When GaN (wurtzite), Be content 16.7% and Sn content 16.7% of cation sites (fully relaxed, single Ga32Be8Sn8N48 SQS) is calculated with r²SCAN (remark: not checked against measurements), the stiffened longitudinal acoustic velocity along c is 7.75 km s⁻¹.
When w-ZnO:Be with Be at 8.33% of cation sites ((0001)-oriented film at -3% biaxial strain, single Zn44Be4O48 special quasirandom structure) is calculated with r²SCAN+rVV10 (remark: not checked against measurements), the stiffened longitudinal acoustic velocity along c is 7.25 km s⁻¹.
We ran LDA on w-ZnS:Ca with Ca at 16.7% of cation sites (fully relaxed, single Zn40Ca8S48 SQS) (remark: not checked against measurements) and found that its stiffened longitudinal acoustic velocity along c is 4.79 km s⁻¹.
When w-Al0.67Sc0.33N:La with La at 16.7% of cation sites ((0001)-oriented film at +3% biaxial strain, single Al24Sc16La8N48 special quasirandom structure) is calculated with r²SCAN (remark: not checked against measurements), the stiffened longitudinal acoustic velocity along c is 7.18 km s⁻¹.
When wurtzite GaN doped with 16.7% Sc on the cation sites, with the dopants aligned in continuous columns along the c axis (fully relaxed Ga40Sc8N48 supercell) is calculated with r²SCAN (remark: not checked against measurements), the stiffened longitudinal acoustic velocity along c is 7.70 km s⁻¹.
When wurtzite BeO (stress-free) is calculated with r²SCAN+rVV10 (remark: not checked against measurements), the stiffened longitudinal acoustic velocity along c is 12.91 km s⁻¹.
When wurtzite AlN with Be on 16.7% of the cation sites and Hf on 16.7% of the cation sites (stress-free, one quasi-random Al32Be8Hf8N48 cell) is calculated with r²SCAN+rVV10, the stiffened longitudinal acoustic velocity along c is 7.97 km s⁻¹.
We ran LDA on AlN (wurtzite), Ca content 8.33% and Ge content 8.33% of cation sites (fully relaxed, single Al40Ca4Ge4N48 SQS) and found that its stiffened longitudinal acoustic velocity along c is 9.89 km s⁻¹.